{"compound": "a single Al adatom at a close-packed step of Ir(100)", "method": "GGA-PBEsol", "remark": "the same calculation in r2SCAN+rVV10 missed its lab check on metal adatoms", "adsorption energy at the step's foot, from the free atom (negative if bound) [eV]": -6.193}
{"compound": "one Cu adatom at the A step of Zr(0001), the step with a square microfacet", "method": "RPBE", "remark": "the same calculation in r2SCAN+rVV10 missed its lab check on metal adatoms; the slab's magnetism may be an artefact", "adsorption energy at the step's foot, from the free atom (negative if bound) [eV]": -3.531}
{"compound": "a single Mg adatom at an A step (with a square microfacet) of Ag(111)", "method": "GGA-PBEsol", "remark": "the same calculation in r2SCAN+rVV10 missed its lab check on metal adatoms", "adsorption energy at the step's foot, from the free atom (negative if bound) [eV]": -2.201}
{"compound": "single Ti adatom at a close-packed step on vicinal Rh(100)", "method": "RPBE", "remark": "the same calculation in r2SCAN+rVV10 missed its lab check on metal adatoms", "adsorption energy at the step's foot, from the free atom (negative if bound) [eV]": -6.759}
{"compound": "single Sb adatom at a close-packed step on vicinal Nb(110)", "method": "GGA-PBEsol", "remark": "not checked against measurements", "adsorption energy at the step's foot, from the free atom (negative if bound) [eV]": -5.591}
{"compound": "single Ag adatom at a close-packed step on vicinal Pt(100)", "method": "r²SCAN+rVV10", "remark": "this method missed its lab check on metal adatoms; the program warned about an electronic state", "adsorption energy at the step's foot, from the free atom (negative if bound) [eV]": -3.650}
{"compound": "one Cu adatom at the A step of Hf(0001), the step with a square microfacet", "method": "GGA-PBEsol", "remark": "the same calculation in r2SCAN+rVV10 missed its lab check on metal adatoms", "adsorption energy at the step's foot, from the free atom (negative if bound) [eV]": -4.452}
{"compound": "one In adatom at the A step of Cu(111), the step with a square microfacet", "method": "GGA-PBEsol", "remark": "the same calculation in r2SCAN+rVV10 missed its lab check on metal adatoms", "adsorption energy at the step's foot, from the free atom (negative if bound) [eV]": -3.504}
{"compound": "one Au adatom at the A step of Zn(0001), the step with a square microfacet", "method": "r²SCAN+rVV10", "remark": "this method missed its lab check on metal adatoms", "adsorption energy at the step's foot, from the free atom (negative if bound) [eV]": -3.891}
{"compound": "single W adatom at a close-packed step on vicinal Pd(100)", "method": "RPBE", "remark": "the same calculation in r2SCAN+rVV10 missed its lab check on metal adatoms; the adatom is metastable, as it's lower once it enters or rearranges the surface; the slab's magnetism may be an artefact", "adsorption energy at the step's foot, from the free atom (negative if bound) [eV]": -6.549}
{"compound": "single Ta adatom at a close-packed step on vicinal Ni(100)", "method": "RPBE", "remark": "the same calculation in r2SCAN+rVV10 missed its lab check on metal adatoms; the adatom is metastable, as it's lower once it enters or rearranges the surface", "adsorption energy at the step's foot, from the free atom (negative if bound) [eV]": -7.183}
{"compound": "a single Al adatom at a close-packed step of W(110)", "method": "r²SCAN+rVV10", "remark": "this method missed its lab check on metal adatoms; the slab's magnetism may be an artefact", "adsorption energy at the step's foot, from the free atom (negative if bound) [eV]": -5.074}
{"compound": "one Pt adatom at the A step of Co(0001), the step with a square microfacet", "method": "r²SCAN+rVV10", "remark": "this method missed its lab check on metal adatoms", "adsorption energy at the step's foot, from the free atom (negative if bound) [eV]": -6.477}
{"compound": "single Pt adatom at a close-packed step on vicinal V(110)", "method": "GGA-PBEsol", "remark": "the same calculation in r2SCAN+rVV10 missed its lab check on metal adatoms", "adsorption energy at the step's foot, from the free atom (negative if bound) [eV]": -8.013}
{"compound": "one Ni adatom at the A step of Os(0001), the step with a square microfacet", "method": "GGA-PBEsol", "remark": "the same calculation in r2SCAN+rVV10 missed its lab check on metal adatoms", "adsorption energy at the step's foot, from the free atom (negative if bound) [eV]": -6.053}